DFT results

With rMS-RPBEl, we obtain for La8Al2Ge (C2/m) a DOS within ~0.4 eV of EF of 1.049 states/eV per atom.
With HSEsol, we obtain for a Fe_Ni^{0} center (site 3 of 3) in Fe3CoPtNi3 (No. 69) (periodic cell with 32 atoms) a DOS within ~0.4 eV of EF of 0.292 states/eV per atom, a spin polarisation in the vicinity of the Fermi level of -38.14 %, a total magnetization of the cell of 57.55 μ_B and a largest on-site spin moment of 3.345 μ_B.
With r²SCAN-L, we obtain for Hf5Ti3Mo6 (No. 6) a DOS within ~0.4 eV of EF of 1.279 states/eV per atom.
Calculations on Bi substituting for Mo (site 1 of 3) in Mo3VS3Te5 (P1) (1 in 6) with HSE06 yield a DOS within ~0.4 eV of EF of 0.342 states/eV per atom.
Calculations on CSi4 (No. 44) with r²SCAN yield a DOS within ~0.4 eV of EF of 0.053 states/eV per atom.
With r²SCAN, we obtain for a Mn_Sc center in Sc2CrPt9 (No. 123) (1 out of 4) a DOS within ~0.4 eV of EF of 0.810 states/eV per atom, a spin polarisation in the vicinity of the Fermi level of 26.93 %, a total magnetization of the cell of 9.919 μ_B and a largest on-site spin moment of 4.214 μ_B.
Calculations on YCu3P2 (No. 164) with vdW-DF3-opt2 yield a DOS within ~0.4 eV of EF of 0.110 states/eV per atom.
With PBEsol, we obtain for a neutral Ru vacancy (site 4 of 4) in Nb3Ru7Ir2 (P-4m2) (48-atom cell) a DOS within ~0.4 eV of EF of 0.966 states/eV per atom.
With optB88-vdW, we obtain for Ti substituting for In in alpha′-Ag3In (Pm-3m) (1 in 8) a DOS within ~0.4 eV of EF of 0.364 states/eV per atom.
With PBEsol, we obtain for CaMgIn (No. 139) a DOS within ~0.4 eV of EF of 0.679 states/eV per atom.
Calculations on a C_N center in Ba8AuN2 (No. 2) (1 out of 6) with PBEsol yield a DOS within ~0.4 eV of EF of 0.923 states/eV per atom.
With SOGGA, we obtain for La8Ag6CuAu (No. 139) a DOS within ~0.4 eV of EF of 1.074 states/eV per atom.